Computed values

HSE06 gives an O vacancy near the o-Hf0.5Zr0.5O2(100)/a-SiO2 interface (5.9 Å into the orthorhombic Hf0.5Zr0.5O2 from interface 1, at a site bonded to 1 Hf + 2 Zr, Fermi level at the VBM of orthorhombic Hf0.5Zr0.5O2, against O2 molecules) (remark: one site in one model; not checked against measurements) a defect formation energy in charge state +2 of -1.25 eV, a defect formation energy in charge state +1 of 2.39 eV, a defect formation energy in charge state 0 of 6.47 eV, a defect formation energy in charge state -1 of 11.53 eV and a defect formation energy in charge state -2 of 16.66 eV.
r²SCAN+rVV10 gives W(CO)6 adsorbed on bare Rh(111) (coverage 1.01 per nm², intact) (remark: at best metastable, as a reacted form is lower in r2SCAN+rVV10) an E_def(surface) of 0.00 eV, an adsorbate preparation energy of 0.02 eV, a ΔE_int of the deformed adsorbate and slab of -0.65 eV and a non-local dispersion part of the adsorption energy of -0.55 eV.